Calculated properties

## UCaLiBr6 (space group P-31c, No. 163)
HSE06 results
calculated minimum direct energy gap: 3.17 eV